crystal, system, theory, remark, result
"NbOI2-type monolayer of TaOClBr (Cl above, Br below)", relaxed from a polar start, r2SCAN+rVV10, not checked against measurements; it has no polar well, Ta–O bond length for Ta in 6-fold coordination 1.92 angstrom; d_min(Ta–Cl) for Ta with CN = 6 2.45 angstrom; largest Ta-Cl separation within the 6-atom coordination shell of Ta 2.54 angstrom; d_min(Ta–Br) for Ta with CN = 6 2.57 angstrom; largest Ta-Br separation within the 6-atom coordination shell of Ta 2.65 angstrom
TS2 structure for aqueous-phase Ta–O scission of TaO(OH)2-OTaO(OH)2 (a molecular model of Ta2O5) by the HF2⁻ anion, "no further explicit waters, etchant at 1 mol/L, a path on which the metal first binds the new group; at this point: Ta-F forms and H transfer", B3LYP-D4/C-PCM, -, interatomic distance r(Ta-O) for the bond to the departing group 2.037 angstrom; magnitude of the imaginary vibrational frequency 83 cm-1; Ta···F distance for the bond being formed 3.130 angstrom; angle of the bond being formed to the leaving-group bond 78 degrees
"intermediate 2 of the TaO(OH)2-OTaO(OH)2 + HF2⁻ reaction in water (Ta–O scission, cluster model of Ta2O5)", "1 further explicit water, etchant at 1 mol/L, a path on which the metal first binds the new group; at this point: with the bond whole and a new group other than water on the metal", B3LYP-D4/C-PCM, -, interatomic distance r(Ta-O) for the bond to the departing group 1.890 angstrom
gas-phase protolysis Ta(N(CH3)2)5 + CH3CH(CH3)OH → Ta(CH3CH(CH3)O)(N(CH3)2)4 + HN(CH3)2, -, ωB97X-D3(BJ), -, "new Ta–O bond length in the first product 1.95 angstrom; Ta–O Mayer bond order in the first product (new bond) 0.98; q_Ta (Hirshfeld, product 1) 0.75 e; interatomic distance R(H-N) of the newly created bond in the second product 1.01 angstrom; Mayer bond order of the second product's new hydrogen–nitrogen bond 0.98"